Compound  Case  Method  Remark  Result
H-passivated Si(110)  reaction GaCl3(g) + H* → GaCl2* + HCl(g) (exchange with a surface group; the two bonds swap partners) at a surface Si atom, 1.25 nm² cell  transition-state theory on RPBE//r²SCAN+rVV10  not checked against measurements; a higher saddle may lie on the way; other bonds change too  decadic logarithm of the rate per available site in 1/s, from the gas phase over the barrier, at 1 Torr and 400 °C -10.9; decadic logarithm of the rate per available site in 1/s, from the gas phase over the barrier, at 1 Torr and 600 °C -7.9; decadic logarithm of the rate per available site in 1/s, from the gas phase over the barrier, at 1 Torr and 800 °C -5.9; decadic logarithm of the rate per available site in 1/s, from the gas phase over the barrier, at 1 Torr and 1000 °C -4.5
OH-terminated α-cristobalite SiO2(101), 4.9 single SiOH/nm²  reaction O-H* + MoOCl4 → O-MoOCl3* + HCl (first ligand exchange), 1.63 nm² cell  transition-state theory on rev-vdW-DF2//r²SCAN+rVV10  r2SCAN+rVV10 missed its lab check on barriers; the products lie above the transition state  decadic logarithm of the rate per available site in 1/s, from the gas phase over the barrier, at 1 Torr and 100 °C 4.2; decadic logarithm of the rate per available site in 1/s, from the gas phase over the barrier, at 1 Torr and 200 °C 3.4; decadic logarithm of the rate per available site in 1/s, from the gas phase over the barrier, at 1 Torr and 300 °C 2.9; decadic logarithm of the rate per available site in 1/s, from the gas phase over the barrier, at 1 Torr and 400 °C 2.6; log10 of the surface reaction rate constant in s⁻¹, starting from the adsorbed state, at 100 °C 7.4; log10 of the surface reaction rate constant in s⁻¹, starting from the adsorbed state, at 200 °C 8.6